Simulation summary

Within r2SCAN+U, K₃Ra₂UO₆ (space group C2/m, No. 12) is found to have an energy above hull of 0.0 meV/atom and a density of 6.18 g/cm³.